formula	symmetry	method	result
Nb2O9V4	No. 60	r²SCAN+U	modulus of rigidity (G) 70 GPa; Young's modulus 183 GPa
As8Mg11Sn	No. 164	r²SCAN+rVV10	ΔH_f -0.7 eV atom⁻¹